HSE run on tetragonal RuRh2Pt in I-4m2 finished: calculated energy gap = 0.0 eV
HSE run on Nb2Ru in P-3m1, neutral Nb vacancy (next to 3 Nb and 5 Ru), 54-atom cell, Ru-rich (remark: doubtful: it includes the strain energy of another functional's geometry) finished: formation enthalpy = 3.4 eV